Computed values

At the mTASK level, a Cu-for-Si substitution in strontium metasilicate [Pm-3m] (1 in 8) (remark: doubtful: the moment doesn't fit the electron count, so bands are partly filled on this k-mesh) shows a total magnetic moment per cell of 2.335 μB and a max. atomic spin moment ms of 0.998 μB.